r²SCAN predicts that ZrCo3Ge3 (Pnma) has a formation enthalpy of -0.31 eV atom⁻¹.
r2SCAN+rVV10 gives MoSe (P63/m) a formation enthalpy of -0.47 eV atom⁻¹. As measured, Mo6Se6 (phase not stated) has a formation enthalpy of -478.4 kJ/mol (298 K, fluorine combustion calorimetry).